First-principles data

When In₆TeS₅ [No. 8] is calculated with rVV10, the ΔHf is -0.5 eV per atom.

We ran MACE-MPA-0 (machine-learned potential) on Os₂Se₅ [No. 12] and found that its ΔHf is 0.2 eV per atom.